tetragonal Mo2Cu (I4/mmm, tetragonal) by r2SCAN-L → ΔH_f 0.28 eV/atom
tetragonal PbGeTe4 (I422, tetragonal) by OFR2 → ΔH_f -0.04 eV/atom
tetragonal Cs2PtF4Cl2 (I4/mmm, tetragonal) by WC → ΔH_f -2.13 eV/atom
Ti3VSi4 (Pmmm) by r2SCAN+D3(BJ) → ΔH_f -0.52 eV/atom
kesterite Ag2ZnSnTe4 by DFT-r2SCAN → ΔH_f -0.27 eV/atom
rhombohedral BaCaPtAl (R3m, rhombohedral) by SevenNet-l3i5 (machine-learned potential) → ΔH_f -0.71 eV/atom
monoclinic ordered Hf0.5Ti0.5Ge0.5Si1.5 (C2, monoclinic) by r2SCAN+D3(BJ) → ΔH_f -0.50 eV/atom
cubic ZrPdNiGe (F-43m, cubic) by DFT-r2SCAN → ΔH_f -0.52 eV/atom
orthorhombic Au2SiTe3 (Cmc21, orthorhombic) by rVV10 → ΔH_f 0.05 eV/atom
ZrNb2TaS8 (P3m1) by optPBE-vdW → ΔH_f -1.27 eV/atom
monoclinic La2Ag3Cu (Cm, monoclinic) by DFT-HSE06 → ΔH_f -0.26 eV/atom
orthorhombic MnSn2 (Pnnm, orthorhombic) by DFT-HSE06 (remark: not the ground state; doubtful: it relaxed to a cell whose proportions differ from the given one's by over 8%) → ΔH_f 0.12 eV/atom [lab value: MnSn2 (tetragonal, I4/mcm): formation enthalpy = -27.4 kJ/mol (298 K)]